Calculated properties

* Ta6Pt7 [R-3m]: DFT (PBEsol) bulk modulus 269 GPa